Simulation summary

Task: estimate the r²SCAN with spin-orbit coupling result for cubic GaBa2SbO6 (Fm-3m, cubic).
Answer: spin-orbit split-off energy ΔSO (r2SCAN) 0.018 eV, valence-band-edge spin splitting calculated with r²SCAN 0.000 meV, Rashba parameter at the VBM (r2SCAN) 0.00 eV Å, CBM spin splitting (r2SCAN) 0.000 meV and r²SCAN conduction-band-edge Rashba constant 0.00 eV Å